Computed values

PBEsol on HSE06 geometries run on wurtzite AlN (P63mc), S on N's site next to Zr on Al's site, charge -1, spin 1/2, about C1 symmetry, nucleus: Al with 4 N at 1.86 to 1.96 Å, 2.68 Å from the atom with the most spin (remark: the ground state is unsure; the isotropic part lacks core polarization) finished: isotropic hyperfine parameter a for ²⁷Al = 0.74 MHz, b(²⁷Al) = (A∥ − A_iso)/2 = 2.63 MHz
DFT-HSE06 run on alpha-alumina, Mn replacing Al (Mn_Al), charge +1, spin 3/2, about C3 symmetry, nucleus: Al with 6 O at 1.85 to 1.97 Å, 3.49 Å from the atom with the most spin, mean of 3 alike (remark: the isotropic part lacks core polarization) finished: isotropic hyperfine parameter a for ²⁷Al = 0.95 MHz, b(²⁷Al) = (A∥ − A_iso)/2 = 0.52 MHz